DFT results

compound  space group  system  method  remark  result
clean Cu(111)  -  C atom (in CH3S; bonded to 3 H and S; one of 2 alike) of reacted Me2S2 (split into 2 × CH3S (on Cu)), coverage 1.14 per nm²  RPBE ΔSCF on r2SCAN+rVV10 geometries  not checked against measurements; other products may be lower  core-level C 1s binding-energy shift (relative to C bonded to 3 H and S in gaseous Me2S2, after adding the adsorbate-free surface's work function) -1.89 eV
a shorted capacitor of tetragonal (P4mm) BaTiO3 (001) between TiC(001) electrodes  -  16 cation planes thick, ending in TiO2 below and BaO above, rock-salt TiC strained to fit the film, abrupt single-domain model, polarized toward the top interface  r2SCAN+rVV10  not checked against measurements; the electrode is strained by up to 8.2%  Ez in the film (+z along the out-of-plane polarization) -1.2 MV/cm
the gas-phase dissociative electron attachment e⁻ + GeH2MeCl → GeHMeCl + H⁻  -  -  CCSD(T)//ωB97X-D3(BJ)  not checked against measurements  thermochemical threshold at 0 K 2.85 eV
the gas-phase dissociative electron attachment e⁻ + Rh(acac)(cod) → Rh(acac)⁻ + cod  -  acac: acetylacetonato, cod: 1,5-cyclooctadiene  r2SCAN-D4//ωB97X-D3(BJ)  not checked against measurements; a ground state's spin is unsure  thermochemical threshold at 0 K 3.41 eV
SiClF adsorbed on Si-terminated hexagonal MoSi2(10-11)  -  -  rev-vdW-DF2  some starts fell apart, so it may be short-lived  shortest adsorbate-surface Si-Si bond length 2.45 Å; shortest Si–Mo bond length between adsorbate and surface 2.47 Å; d(F–Si) in the adsorbate 1.62 Å; d(Si–Cl) in the adsorbate 2.08 Å
wurtzite GaN  P63mc  Si on Ga's site next to a vacancy of Ga, charge 0, spin 1, about C1 symmetry, nucleus: N with 3 Ga at 1.91 to 1.93 Å, 3.6 Å from the atom with the most spin  HSE06  the ground state is unsure  ¹⁴N A-tensor eigenvalue of smallest magnitude -0.65 MHz; nitrogen-14 hyperfine interaction tensor eigenvalue with the middle absolute value -0.79 MHz; principal ¹⁴N hyperfine coupling constant of largest magnitude 57.0 MHz; core contribution to A_iso(¹⁴N) -19.6 MHz
amorphous gallium-zinc oxide (1:2 Ga:Zn)  -  interstitial H (charge 0; as H on metal; nearest metals Zn at 1.7 Å, Ga at 1.9 Å, Ga at 2.7 Å, Zn at 2.9 Å and Ga at 2.9 Å)  LAK on r2SCAN geometries  not checked against measurements; a learned potential made the glass; the structure isn't a minimum in HSE06; this form is never the stable one in HSE06  second-moment width √M2 of the full In, Ga and H ESR hyperfine envelope 16.2 mT; rms width of the whole ESR spectrum from In, Ga and H hyperfine coupling with the dominant nucleus omitted 4.9 mT; spin delocalization (participation ratio, fraction of the ~160-atom cell) 0.037
silicon (Si)  -  substitutional yttrium impurity, charge 0, spin 1/2, about C1 symmetry, nucleus: Si with 4 Si at 2.32 to 2.37 Å, 2.32 Å from the atom with the most spin  r2SCAN on HSE06 geometries  sensitive to the k-mesh; the isotropic part lacks core polarization  ²⁹Si isotropic hyperfine coupling constant -40.1 MHz; A_dip(²⁹Si) (A∥ = A_iso + 2A_dip) -2.62 MHz
vacancy-compensated Ba-doped Pca2₁ ZrO2, Ba on 3.12% of cation sites and vacancies on 1.56% of O sites  -  (111) film at -3% biaxial strain, one quasi-random Zr31BaO63 cell  LDA  not checked against measurements  mean static k value at fixed strain 24.0; out-of-plane static relative permittivity of the film, strain-clamped 25.3; mean electronic dielectric constant 5.50; κ along the long axis a (static, fixed strain) 20.1; constant-strain static dielectric constant, b-axis component 23.7; ε33^S (static, polar axis c) 28.2
a-InGaZnO4  -  O atom (bonded to 2 In and 1 Zn; 2.76 Å from the defect) at an O vacancy (charge 0; the missing O was bonded to 1 In, 1 Ga and 2 Zn; nearest metals Zn at 1.5 Å, Ga at 2.0 Å, Zn at 2.3 Å, In at 2.9 Å and Ga at 3.3 Å)  HSE06 on r2SCAN geometries  such values missed their lab check; a learned potential made the glass; the sign means little, as η is near 1  NQCC C_Q for ¹⁷O 4.30 MHz
BHOC(CF3)(CHC(CF3)(O)) adsorbed on the Rh (211) facet  -  -  RPBE//rev-vdW-DF2  the same calculation in rev-vdW-DF2 missed its lab check; some starts fell apart, so it may be short-lived  formation energy, gas references BH3, H2O, CH4, HF and H2 9.38 eV
1H-WSe2 monolayer, free-standing, with one top-side Se point vacancy and one Ta atom  -  -  RPBE on r2SCAN+rVV10 geometries  the same calculation in r2SCAN+rVV10 missed its lab check  maximum binding energy over all sites, relative to the free atom (positive = bound) 5.09 eV; transition-state energy for penetration relative to the free atom -0.84 eV; ΔE at the most stable site, relative to an adatom on the defect-free sheet -3.90 eV; energy relative to an adatom on the pristine sheet at the transition state for passing through 0.35 eV
gaseous MoCl2(PMe3)⁺  -  quartet, cation of: dichloro(trimethylphosphine)molybdenum  ωB97X-D3(BJ)  -  ZPE 3.218 eV
hydroxylated (-111) surface of monoclinic HfO2 with 2.3 terminal and 2.3 bridging OH groups per nm²  -  surface O atom (bonded to Hf, and to Ti of the adsorbate; accepting an H bond from O; 0.1 Å above the adsorbate-free surface's top heavy atom) beside the adsorbed product of the step O-H* + TiCl4 → O-TiCl3* + HCl, coverage 0.76 per nm²  HSE06 ΔSCF on r2SCAN+rVV10 geometries  its lab check passed, but had no case like this; the product may have lower forms  O 1s XPS binding energy referred to the vacuum level of the surface before adsorption and calibrated to a single measured peak 535.48 eV; O 1s CLS relative to the substrate component 0.28 eV
wet-etch step in which H3PO4 in water breaks the Ge-F bond of Ge(OH)3-F  -  3 further explicit waters, etchant at 1 mol/L, associative path  ωB97M-V/SMD//B3LYP-D4  this method missed its lab check  effective activation Gibbs energy at 25 °C (maximum rise above the lowest preceding minimum, reactants included) 40.7 kJ mol⁻¹; log10 of the Eyring rate constant per bond (s⁻¹) at 25 °C and 1 M etchant 5.7; log10 k_Eyring (second order, per bond, k in L mol⁻¹ s⁻¹, dilute limit, 25 °C) 5.7
hexagonal Ge3Ti5  P63/mcm  r2SCAN structure  r2SCAN + SOC  -  ρλ along the a axis at constant λ 28.9 ×10⁻¹⁶ Ω m²; c-axis ρ₀λ figure of merit in the constant-mean-free-path approximation 17.0 ×10⁻¹⁶ Ω m²; resistivity times electron mean free path (same λ for all states, from the directional mean of the conductivity) 23.5 ×10⁻¹⁶ Ω m²